## initially bare Mo(110), then modified (added S: 7.2 per nm²), recoil ejection of S from the surface, kick along the outward normal to the S atom, which has 4 S-Mo bonds to the surface and lies 0.01 Å below the highest atom, 0.84 nm² cell at 0 K
r2SCAN molecular dynamics results
remark: not checked against measurements
estimated outward kinetic energy of the ejected S atom after a recoil of 6.345 eV: 0.16 eV
estimated outward kinetic energy of the ejected S atom after a recoil of 8.582 eV: 2.51 eV